## osmium diselenide (OsSe2), (001)-oriented film, t ≈ 9 Å, outermost Se atoms replaced with Te
HSE06 results
CBM depth below vacuum: 4.24 eV

## Na2CsBO3 (100) surface (#59), film thickness 11.7 Å
PBE+D3(BJ) results
CBM depth below vacuum: 1.80 eV

## ordered HgSe0.5Te0.5 (11-20) surface (#156), film thickness 6.6 Å
RPBE+D3(BJ) results
CBM depth below vacuum: 3.75 eV

## lead sulfite (PbSO3) (#11), (010) face, film thickness 8.1 Å
PBE results
CBM depth below vacuum: 3.40 eV

## hexagonal diamond silicon (11-20) surface, 7.6 Å layer with hydrogen surface passivation
HSE06 results
CBM depth below vacuum: 2.97 eV

## ordered InAs0.5Sb0.5 (11-20) surface (#156), film thickness 8.9 Å
PBE+D3(BJ) results
CBM depth below vacuum: 3.93 eV

## HfAg2BaO4 (010) surface (#12), film thickness 8.5 Å
PBEsol results
CBM depth below vacuum: 2.61 eV

## zinc-blende CdSe (F-43m), (110) surface, 10.8 Å film
LDA results
CBM depth below vacuum: 4.62 eV
measured: CdSe (hexagonal, P63mc): electron affinity 4.95 eV

## beta-Si3N4 (P63/m), (0001) surface, 4.4 Å film
PBE results
CBM depth below vacuum: 4.66 eV
measured: Si3N4 (amorphous): electron affinity 2.1 eV

## ordered Mg0.5Zn0.5O (11-20) surface (#156), film thickness 9.9 Å
PBE+D3(BJ) results
CBM depth below vacuum: 3.71 eV

## antimony telluride (Sb2Te3) (#166), free-standing 2D crystal, 3 monolayers
r²SCAN+D3(BJ) results
CBM depth below vacuum: 4.29 eV

## zinc-blende indium bismuthide (110) surface, film thickness 11.8 Å
PBEsol results
CBM depth below vacuum: 4.10 eV